Within LC-ωPBE-D3(BJ)/SMD//B3LYP-D4, aqueous Si-N bond scission in Si(NH2)3-NHSiF3 (a cluster representing silicon nitride) by HF in the presence of H3O⁺ (3 extra explicit H2O, [preassociated etchant] = 1 M, associative mechanism) (remark: this method missed its lab check; no saddle was found, so a constrained structure stands in for it) is found to have a first transition-state Gibbs energy referenced to infinitely separated reactants (silicon–fluorine bond formation and 2 hydrogen transfers, 25 °C) of -16.7 kJ mol⁻¹.

the reaction Ni(iPr-amd)2* → Ni(CH3CH(CH2)NC(CH3)NCH(CH3)CH3)(iPr-amd)* + H* on Al/Ni-terminated NiAl(110) precovered with 8.5 H per nm² (1.64 nm² cell, iPr-amd: N,N'-diisopropylacetamidinate) was studied in harmonic transition-state theory on rev-vdW-DF2 (remark: this method missed its lab check on clean surfaces' barriers; the barrier may be too low, as DFT didn't follow the whole path; any barrier to entering the layer is left out; may be too fast, as any rise to the separated fragments isn't counted), where its common logarithm of the reaction probability per surface collision from the gas phase at 300 °C, layer blocking not included equals -4.9.

lithium and titanium co-doped zinc blende GaN, 4.17 at.% Li and 8.33 at.% Ti on the cation sublattice (no applied stress, one SQS realization with cell contents Ga42Ti4Li2N48) was studied in LDA (remark: not checked against measurements), where its relative energy (wurtzite phase = 0) equals 39.6 meV per formula unit.

Within PBEsol on rescaled r2SCAN geometries, off-center F_Ir paired with off-center O_Ir in Ir in Fm-3m (108-site supercell, r = 2.28 Å, lattice-site spacing 2.72 Å, no neighbours of the host in common, F with 2 Ir neighbours, O with 3 Ir neighbours) (remark: the same calculation in r2SCAN missed its lab check on indium's pairs in Cu and Ag; may include binding to the vacancies beside the guests; the interaction reaches far, so further shells and periodic images may matter) is found to have a binding energy E_b (positive values indicate an attractive interaction) of 1.365 eV.

Within LDA, polar Pca2₁ ZrO2 with cation-site fractions of 3.12% Ge and 3.12% Sn (zero external stress, one Zr30GeSnO64 SQS supercell, one domain, index 1 for the long axis and 3 for the polar axis, pointing along P relative to fluorite) (remark: not checked against measurements) is found to have an e33 of -1.98 C m⁻², an e31 of -1.72 C m⁻², an e32 of -1.92 C m⁻², an e15 of -0.25 C m⁻² and an e24 of 0.82 C m⁻².

thermal ALD of TiN on N/Ti-terminated TiN(100) from Ti(C6H6)2, then (CH3)3CNH2 (doses: 10 Pa for 2 s then 100 Pa for 10 s, with 5 s purges) was studied in a mean-field microkinetic model on r2SCAN+rVV10//rev-vdW-DF2 (worse than guessing on published processes) (remark: this model missed its lab check; the model lacks some of a nitride's states, so a lack of growth may be false; growth from the precursor alone may be false; the model has no sink for the precursor's carbon, so any that stays limits growth; no growth of TiN; that may be false, as this functional puts deposition too far uphill), where its net per-cycle N growth at 100 °C equals 0.00 atoms/nm² and its net per-cycle Ti growth at 100 °C equals 0.00 atoms/nm².

An F atom (bonded to Ta of the surface; one of 2 alike) of reacted CF2 (split into C (on N and Ta) and 2 × F (on Ta)) on bare cubic TaN(100), distorted (coverage 0.65 per nm²) was studied in r2SCAN ΔSCF on r2SCAN+rVV10 geometries (remark: its lab check passed, but had no case like this; the thin slab distorts; the surface is metastable, as it has a lower form; the slab is probably too thin, so it may be 0.4 eV off; other products may be lower), where its BE(F 1s) relative to the Fermi edge with single-line experimental calibration equals 684.27 eV.

the oxidative attack of aqueous H2O2, together with NH3, on the Si–Ge bond of the SiGe model cluster Si(GeH3)3-GeH3 (multi-step oxidation pathway, 3 extra explicit waters, 1 mol L⁻¹ pre-associated etchant) was studied in PBE0-D3(BJ)/SMD//B3LYP-D4 (remark: this method missed its lab check), where its G_rel of the reactant complex (RC) at 25 °C, with the infinitely separated reactants set to zero equals 26.4 kJ mol⁻¹, its relative Gibbs energy of TS1 (Si-O formation, 25 °C, separated reactants taken as zero) equals 69.6 kJ mol⁻¹, its relative Gibbs energy of the intermediate adduct (25 °C, separated reactants taken as zero) equals 63.6 kJ mol⁻¹, its G(TS2) − G(separated reactants) at 25 °C (TS2: Ge–O formation, Si–Ge and O–O cleavage) equals 89.8 kJ mol⁻¹ and its Gibbs free energy of the product complex relative to the separated reactants at 25 °C equals -359.6 kJ mol⁻¹.

O_i point defect near the interface of a-HfO2 on a-In2O3 (layer: amorphous HfO2, distance from interface 1: 2.5 Å, bonded atoms: 2 Hf + 1 O (charge +2), 3 Hf (charge -2)) was studied in HISS (remark: one site in one model; a metastable level in HSE06; its depth differs with its charge; the same calculation in HSE06 missed its lab check), where its +2/+1 CTL referenced to the VBM of amorphous In2O3 equals 2.08 eV.

Within PBEsol on r2SCAN geometries, interstitial Al in amorphous GeSe (total charge +3, E_F halfway between the band edges, sample mean over cells with the metal at each cell's lowest-energy site) (remark: not checked against measurements; a learned potential made the glass) is found to have a solution energy with respect to elemental bulk Al of -0.19 eV and an E_sol (ref. free Al atom) of -4.00 eV.

Within r2SCAN with half a core hole, an O atom (neighbours Ga at 1.89 Å (which has 4 O), Zn at 1.97 Å (3 O), Zn at 2.06 Å (4 O), Zn at 2.28 Å (5 O); 2.22 Å from the defect) at an O vacancy (charge +2; the missing O was bonded to 4 Zn; nearest metals Zn at 2.1 Å, Zn at 2.4 Å, Zn at 2.6 Å, Zn at 3.0 Å and Ga at 3.2 Å) in amorphous ternary oxide containing gallium and zinc in a mole ratio of 1 to 5 (broadening of 1 eV, energy axis shifted so the ZnO peak matches experiment) (remark: not checked against measurements; a learned potential made the glass; includes a lasting rearrangement of the glass) is found to have a peak absorption cross section at the oxygen K edge (1st peak out of 2) of 1.16 Mb and a σ_abs at O K-edge peak 2 of 2 of 0.56 Mb.

Within r2SCAN, a Ga atom (neighbours O at 1.81, 1.83, 1.83 and 1.84 Å; nearest metal In at 2.94 Å; 3.94 Å from the defect) at an O vacancy (charge +2; the missing O was bonded to 1 In and 2 Ga; nearest metals Ga at 2.2 Å, In at 2.2 Å, Ga at 2.8 Å, Zn at 3.0 Å and In at 3.1 Å) in amorphous phase of In-Ga-Zn-O with 2:3:1 cation stoichiometry (remark: such values missed their lab check; a learned potential made the glass) is found to have a NQCC C_Q for Ga-71 of -15.2 MHz and an EFG asymmetry parameter η of 0.53.